Simulation summary

[rVV10] Ge2SbInTe5 (#156), (0001) in-plane biaxial strain of +2.4%, no out-of-plane cell relaxation: density of states within about 0.4 eV of the Fermi level = 0.288 states/eV per atom, energy relative to the unstrained cell = 9.953 meV/atom, mean in-plane stress, positive in tension = 2.038 GPa
[PBE] intermetallic Rb4Au7Sn2 (#166), +2.25% isotropic strain within the (11-20) plane: density of states within about 0.4 eV of the Fermi level = 0.264 states/eV per atom, energy relative to the unstrained cell = 4.420 meV/atom, mean in-plane stress, positive in tension = 0.954 GPa
[PBE] HfV3O8 (hafnium vanadium oxide) (#25): density of states within about 0.4 eV of the Fermi level = 0.410 states/eV per atom, spin polarisation near the Fermi level = 95.38 %, largest spin moment on one atom = 1.236 μB
[PBE] Zr3Cu2Zn (Fd-3m), at 9 GPa: density of states within about 0.4 eV of the Fermi level = 0.934 states/eV per atom
[LDA] Ga2PBr (#156), lattice fixed to that of Ga2PCl: density of states within about 0.4 eV of the Fermi level = 0.174 states/eV per atom
[PBE] intermetallic MoCoAl10 (#148), -1.5% [1-100] uniaxial strain: density of states within about 0.4 eV of the Fermi level = 0.451 states/eV per atom
[r2SCAN] Mg2CdHg3O6 (magnesium cadmium mercury oxide) (#156) (remark: doubtful): density of states within about 0.4 eV of the Fermi level = 0.049 states/eV per atom
[r2SCAN] modified-fluorite RuO2: density of states within about 0.4 eV of the Fermi level = 0.468 states/eV per atom, shear modulus (Hill average) = 165.3 GPa, Young's modulus (Hill average) = 421.6 GPa, elastic constant C11 = 509.3 GPa, elastic constant C12 = 213.6 GPa, elastic constant C44 = 178.1 GPa [experiment: C44 144 GPa (cubic Pa-3, Brillouin scattering)]